{"compound": "orthorhombic dysprosium tin sulfide Dy2SnS5", "space_group": "Pbam", "method": "hybrid DFT (HSE06)", "remark": "4f levels left out", "computed electronic band gap [eV]": 1.0}
{"compound": "orthorhombic barium titanium oxide BaTiO3", "space_group": "Amm2", "method": "G0W0 with spin-orbit coupling", "computed electronic band gap [eV]": 3.9, "measured": "BaTiO3 (P4mm): band gap 3.3 eV (n-type)"}